Simulation summary

With PBEsol, we obtain for the hexagonal NaMo3Se3 (0001) surface (#176) (d_slab = 11.3 Å) (remark: doubtful: it includes the strain energy of another functional's geometry) a surface energy of 1.02 J/m².

Calculations on cubic Ba2ZrTiO6 (#225) with PBE (remark: doubtful) yield a highest zone-centre vibration of the computed cell of 753.9 cm⁻¹.

With PBE+D3(BJ), we obtain for a silver-on-cadmium substitution (Ag_{Cd}) in brucite-type H2CdO2 (doped with 16.7% silver) a net spin moment of the cell of 0.999 μB and a largest spin moment on one atom of 0.444 μB.

With PBE+D3(BJ), we obtain for the Nowotny–Juza LiZnN (110) surface (d_slab = 6.9 Å) (remark: doubtful: it includes the strain energy of another functional's geometry) a surface energy of 1.55 J/m².

Calculations on Al substituting for Ge in W3Ge2Si4 (I4/mmm) (10% Al) with PBE yield a density of states within about 0.4 eV of the Fermi level of 0.201 states/eV per atom.

Calculations on rhombohedral NaLiNb2O6 (#146) with PBE0@PBE yield a computed widest gap near the Fermi level of 5.832 eV and a computed gap between filled and empty levels of 5.832 eV.

Calculations on a 2D sheet of rhombohedral PbBrI (#160) (layer count 3) with vdW-DF-cx yield a cleavage energy of 0.26 J/m².

Calculations on trigonal AuCuSn2 (#164) with optB88-vdW (remark: doubtful: it includes the strain energy of another functional's geometry) yield a formation energy of 0.01 eV per atom.